DFT results

Within rev-vdW-DF2, Si adatom on Mo(110) already carrying 10.7 F atoms/nm² (1.12 nm² cell) (remark: the layer rearranges into a higher form than its reference, and a lower one may exist; the layer has a lower arrangement that the search missed) is found to have a shortest bond from adsorbate Si to surface Mo of 2.43 Å. SiH/Mo5Si3(110) (Si-terminated) was studied in rev-vdW-DF2, where its shortest bond from adsorbate Si to surface Mo equals 2.44 Å, its shortest bond from adsorbate Si to surface Si equals 2.52 Å and its Si-H bond length within the adsorbate equals 1.50 Å. Within rev-vdW-DF2, SiH2F adsorbed on Si-terminated Mo3Si(110) is found to have a shortest bond from adsorbate Si to surface Mo of 2.52 Å, a shortest bond from adsorbate Si to surface Si of 2.73 Å, a shortest bond from adsorbate H to surface Mo of 1.83 Å, a F-Si bond length within the adsorbate of 1.64 Å and a longest Si-H bond length within the adsorbate of 1.71 Å.